DFT results

Compound; Symmetry; System; Method; Shortest C-Si distance [Å]; Distance of C from the nearest ideal Si site (a vacated one) [Å]
orthorhombic ZrSi2; Cmcm, #63; V_Si–C complex, most stable of the nonequivalent Si vacancy sites, C neighboring 2 Si; r²SCAN; 2.01; 0.34